Simulation summary

crystal & space group & case & theory & remark & result & experiment \\
\hline
4H-SiC & - & -1% (0001) biaxial strain & HSE06@PBE & - & calculated direct gap E$_{g}$,dir 4.383 eV & unstrained SiC (cubic, F-43m): smallest direct gap = 6.0 eV (300 K) \\
alpha-Si$_{3}$N$_{4}$ & - & uniaxial strain ε = +2.4% along [0001] & PET-OMat-S+D3(BJ) (machine-learned potential) & - & E(ε) − E(0) 7.080 meV atom⁻¹; σ$_{uniaxial}$ (tensile > 0) 9.050 GPa & - \\
manganese aluminum phosphide (Mn$_{2}$AlP$_{3}$) & P-6m2 & at a pressure of 9 GPa & GGA-PBEsol & - & unit cell dimension a 3.530 Å; c 6.995 Å; density 5.053 g cm⁻³; mean NN distance 2.268 Å & - \\
Pb2AlNbO6 & P4/mmm & - & HSE06@PBE & - & calculated direct gap E$_{g}$,dir 2.373 eV & - \\
Li$_{4}$TaBiV$_{2}$O$_{12}$ & R3 & +2.4% (0001) biaxial strain & optB88-vdW & doubtful: it includes the strain energy of another functional's geometry & E(ε) − E(0) 1.072 meV atom⁻¹ & - \\
SrAu5 & P6/mmm & - & revPBE & - & average DOS within approximately ±0.2 eV of the Fermi level 0.375 states/eV per atom & - \\
rhombohedral GeTe & - & at a pressure of 1.5 GPa & r2SCAN meta-GGA & - & lowest zone-centre optic mode frequency (negative when imaginary) 98.15 cm⁻¹ & - \\
Cr3Fe3Ge2 & P-6m2 & - & MACE-MPA-0 (machine-learned potential) & without LO-TO splitting & highest Γ-point phonon frequency 247 cm⁻¹ & - \\
Mg$_{3}$Cd$_{4}$SeTe$_{6}$ & Cm & - & optB86b-vdW & - & electron band mass 0.12 m₀ & - \\
indium copper oxide (InCu$_{3}$O$_{2}$) & R-3m & +2.4% (0001) biaxial strain & CHGNet 0.3.0 (machine-learned potential) & without LO-TO splitting & highest Γ-point phonon frequency 525 cm⁻¹ & - \\
manganese niobium sulfide (MnNbS$_{4}$) & Amm2 & - & GGA-PBE & doubtful: it includes the strain energy of another functional's geometry & E$_{form}$ -0.80 eV/atom & - \\
gadolinium oxide (Gd$_{2}$O$_{3}$) & P-4m2 & - & MACE-MPA-0 (machine-learned potential) & - & structural energy difference relative to the C2/m form 179.7 meV atom⁻¹ & - \\
tungsten aluminum carbide (W$_{2}$AlC) & P6$_{3}$/mmc & keeping the V$_{2}$AlC lattice & GGA-PBEsol & - & average DOS within approximately ±0.2 eV of the Fermi level 0.482 states/eV per atom & - \\
scandium gallium aluminum nitride (Sc$_{2}$GaAlN$_{4}$) & Imm2 & - & GGA-PBEsol & - & reciprocal of the direction-averaged inverse hole effective mass 0.327 m₀ & - \\
tin oxide (SnO) & - & freestanding sheet, uniaxial strain of +1.6% in the sheet plane, transverse to the shortest primitive vector & GGA-PBEsol & - & mean NN distance 2.216 Å; thickness t measured between outermost atomic centres 2.354 Å; smallest first-neighbour distance of oxygen 2.216 Å; distance from oxygen to the furthest atom in its first coordination sphere 2.233 Å; in-plane transverse strain -1.840 % & - \\
tetragonal PbTiO$_{3}$ & - & - & GGA-PBEsol & - & unit cell dimension a 3.875 Å; c 4.190 Å; density 7.998 g cm⁻³; mean NN distance 1.999 Å; smallest first-neighbour distance of oxygen 1.776 Å; distance from oxygen to the furthest atom in its first coordination sphere 1.968 Å & a = 3.898, c = 4.151 Å (macedonite), density = 7.95 g/cm³ (tetragonal, single crystal, 293 K) \\